[r2SCAN] tetragonal CaAg2SnS4 [P-42m]: a-axis lattice thermal conductivity at room temperature (r2SCAN, phonon BTE) = 0.78 W/m-K, lattice contribution to the thermal conductivity along b at room temperature (Boltzmann transport, r2SCAN meta-GGA) = 0.78 W/m-K, lattice thermal conductivity along [001] at room temperature obtained by solving the BTE with r2SCAN force constants = 0.57 W/m-K, Λ at κ_cum/κL = 0.5 (r2SCAN phonon BTE, 300 K) = 4.0 nm, isotope-pure κph at room temperature, averaged over directions (BTE, r2SCAN) = 0.71 W/m-K, four-phonon contribution to the total scattering rate of heat-carrying phonons at room temperature (BTE, r2SCAN) = 37.1 %
[r2SCAN with the coupling to phonons] RhSi [Pnma]: γ (r2SCAN, with SOC correction if any) = 1.66 mJ/(mol K²)
[r2SCAN+rVV10] tetragonal Cd3ZnTe4 [I-42m], (001) surface plane: surface energy per unit area = 0.48 J m⁻²
[r2SCAN+U] tetragonal holmium chromate [I41/amd]: ρ = 6.00 g/cm^3, E_compound − E_competing phases = -6 meV per atom
[r2SCAN] TmPtGe2 [Immm]: mean atomic volume = 18.9 Å^3/atom
[r2SCAN, of the electrons alone, at long wavelengths] Ga3AlN4 [Cm]: double refraction = 0.035, refraction index = 2.254
[r2SCAN, for the best-conducting or the mean polarisation] Hf8ON2 [C2/m] (remark: above a zero of ε1 at 0.62 eV that is too damped to count): lowest plasmon resonance energy (max-conductivity or avg. polarization) = 17.92 eV
[HSE06] Aurivillius-phase barium bismuth tantalate [I4/mmm]: magnetic moment = 0.00 μ_B/atom
[an optimally tuned hybrid (PBE-based)] monoclinic BaAs2 [Pc]: tuned percentage of short-range HF exchange = 22.1 %, spread of the Wannier function used for tuning = 4.36 Å²
[HSE06] triclinic CaAsP2 [P-1]: mean atomic volume = 21.2 Å^3/atom
[strained cells' stresses (r2SCAN+rVV10)] monoclinic Cu2Ga2TeSe3 [C2]: P-wave modulus (AMSET input) = 110 GPa
[linear response in r2SCAN] monoclinic Nd2BC [C2/m]: total EPC strength = 0.45
[HSE06] monoclinic ditellurium pentoxide [P21]: highest Γ-point phonon frequency without LO–TO splitting (HSE06) = 853 cm-1, maximum IR mode intensity calculated with HSE06 = 1184 km/mol per formula unit, ΣI_IR/V (all modes, HSE06) = 68.38 km/mol per Å³, HSE06-calculated ratio of the strongest infrared line's strength to the summed strength of all lines = 17 %, HSE06 frequency of the most intense IR mode = 682 cm-1
[r2SCAN] monoclinic iridium ditelluride [C2/m]: B0 = 95 GPa; vs observed: IrTe2 (P-3m1): bulk modulus 126 GPa
[r2SCAN] cubic SiN2 [Pa-3]: mean atomic volume = 7.3 Å^3/atom
[r2SCAN+DMFT at 600 K with a fixed double counting] hexagonal TaMn2 [P63/mmc]: resistivity change with the assumed scattering rate scaled by 0.1 = 34 %, paramagnetic-state power factor at 600 K from dynamical mean-field theory = 0.0 μW/(cm K²), κe(600 K) from paramagnetic DMFT = 16.3 W/m-K